Computed values

Calculations on a CoNi2InSb(11-20) slab (P-6m2) (6.2 Å film) with HSE yield a DOS within ~0.2 eV of E_F of 0.535 states/eV per atom. With r²SCAN, we obtain for a U2Rh2In(100) slab (P4/mbm) (11.3 Å film) (remark: doubtful: it includes the strain energy of another functional's geometry) a surface energy per unit area of 1.55 J/m². Calculations on a Ga(Al) center (next to 1 As and 3 Sb) in InAl3AsSb3 (Pm) (1 in 12) with DD-PBE0+SOC yield a computed max. energy gap near E_F of 0.484 eV and a computed energy gap between occupied and unoccupied states of 0.484 eV. With HSE, we obtain for magnesium orthovanadate (R-3m) a volume of 10.9 Å³/atom.